Calculated properties

a-InGaZnO4 (cooling rate 270 K/ps), In atom (bonded to 5 O; 3.63 Å from the defect) at an O vacancy with one H 2.3 Å away (charge -1; as H on metal; the missing O was bonded to 2 In and 2 Zn; the metals nearest to the vacant site are Zn at 1.6 Å, In at 1.8 Å, Zn at 1.9 Å, In at 2.3 Å and Ga at 3.4 Å)
functional: DFT-r2SCAN
remark: not checked against measurements; a learned potential made the glass; it may ionize in a larger cell; metals trap two of the electrons, and in HSE06 such forms are almost never as stable as charge +1; without the cell's charged background, about 0.2 eV higher per unit of positive charge; with the core hole its sign may differ
initial-state In 1s core-level binding energy shift relative to the In average in the defect-free film: -0.19 eV
initial-state contribution to the In 1s binding energy shift, referenced to the same atom with no defect present: -0.13 eV

amorphous ternary oxide containing indium and gallium in a mole ratio of 3 to 1, In atom (with a share of the trapped electrons; neighbours O at 2.12, 2.18, 2.18, 2.30 and 2.45 Å; nearest metal Ga at 3.12 Å; 2.07 Å from the defect) at an O vacancy (charge 0; the missing O was bonded to 2 In and 1 Ga; nearest metals In at 1.9 Å, In at 2.1 Å, Ga at 2.1 Å, In at 3.4 Å and In at 3.5 Å)
functional: DFT-r2SCAN
remark: not checked against measurements; a learned potential made the glass; it may ionize in a larger cell; with the core hole its sign may differ
initial-state In 1s core-level binding energy shift relative to the In average in the defect-free film: 0.37 eV
initial-state contribution to the In 1s binding energy shift, referenced to the same atom with no defect present: 0.34 eV

amorphous mixed oxide of indium, gallium and zinc in the atomic proportions 2:1:3, In atom (bonded to 6 O; 3.99 Å from the defect) at interstitial H (charge -1; as H on metal; nearest metals Zn at 1.6 Å, Zn at 1.7 Å, Ga at 2.5 Å, Zn at 2.5 Å and Ga at 3.0 Å)
functional: DFT-r2SCAN
remark: not checked against measurements; a learned potential made the glass; usually not the lowest form at this charge; without the cell's charged background, about 0.2 eV higher per unit of positive charge; with the core hole its sign may differ
initial-state In 1s core-level binding energy shift relative to the In average in the defect-free film: -0.23 eV
initial-state contribution to the In 1s binding energy shift, referenced to the same atom with no defect present: -0.05 eV

amorphous mixed oxide of indium, gallium and zinc in the atomic proportions 3:2:1, In atom (bonded to 5 O; 3.83 Å from the defect) at interstitial H (charge -1; as H on metal; nearest metals Ga at 1.5 Å, In at 2.3 Å, Ga at 3.4 Å, Ga at 3.7 Å and Zn at 3.8 Å)
functional: DFT-r2SCAN
remark: not checked against measurements; a learned potential made the glass; usually not the lowest form at this charge; includes a lasting rearrangement of the glass; without the cell's charged background, about 0.2 eV higher per unit of positive charge; with the core hole its sign may differ
initial-state In 1s core-level binding energy shift relative to the In average in the defect-free film: 0.15 eV
initial-state contribution to the In 1s binding energy shift, referenced to the same atom with no defect present: -0.09 eV